{"formula": "substrate-free (100) film of beta-Ga₂O₃ (C2/m) made up of 6 cationic layers", "case": "indexed on a 12.2 × 3.0 × 5.8 Å cell, 2×1 cell, bare, doped with 1 Mg for Ga and 1 interstitial H per 35 Å² cell, dopants in the outermost cation layer", "xc": "r2SCAN+rVV10", "remark": "not checked against measurements", "avg. effective CN of Mg": 4.9, "average bond length around magnesium [Å]": 2.041, "average q_Bader(Mg) [e]": 1.70, "closest Mg···H contact distance [Å]": 2.75, "mean Δ(bond vector) far from dopants [Å]": 0.00}